Computed values

compound, case, method, remark, energy relative to AbA Ba stacking [meV per unit cell], interlayer spacing d (between the facing atomic planes) [Å], electrostatic potential jump from the vacuum below to the vacuum above [mV]
antiparallel bilayer of boron phosphide on MoS2 with its upper layer shifted 5/6 of the cell's long diagonal from AbA Ac stacking, "sites lettered from the bottom, anions in capitals, strained to a common lattice, AbA Ba is at 1/3", r2SCAN+rVV10, not checked against measurements, 5.57, 3.578, 167.4
antiparallel bilayer of boron phosphide on WS2 in AbA Ac stacking, "sites lettered from the bottom, anions in capitals, strained to a common lattice", DFT (LDA), not checked against measurements, 22.83, 3.643, 97.1